Formula; Symmetry; Method; Remark; Result
cubic NdRh6InB2; Fm-3m, no. 225; r2SCAN; "4f moments left out; the magnetic order is undecided"; magnetization M 0.11 Bohr magnetons per atom
tetragonal Rb2PdSe6; P4_2/m, no. 84; r²SCAN+rVV10; -; ΔEf -0.61 eV/atom
elpasolite Cs2LiLuCl6; -; HSE06; -; computed bandgap energy 6.72 eV
orthorhombic Sr4CaPtPb2; Fmmm, no. 69; r2SCAN; -; V/N 34.8 Å3/atom
orthorhombic Sr3P4; Fdd2, no. 43; r²SCAN+rVV10; -; "D_calc 3.56 g/cc; ΔE vs. competing phases -21 meV/atom; E_coh 4.02 eV/atom"
monoclinic MnNbBr4Cl2; C2, no. 5; r²SCAN+U+rVV10; the magnetic order is undecided; "maximum on-site magnetic moment 4.50 Bohr magnetons; magnetic polarization J 0.21 T; FM stabilisation energy against the most favourable competing order -2 meV per magnetic atom"
Y3Au3Bi4; I-43d; r2SCAN; -; "D_calc 10.87 g/cc; ΔE vs. competing phases 1 meV/atom; E_coh 3.93 eV/atom"
tetragonal ThCo2As2; P4/nmm, no. 129; r2SCAN; -; ΔEf -0.77 eV/atom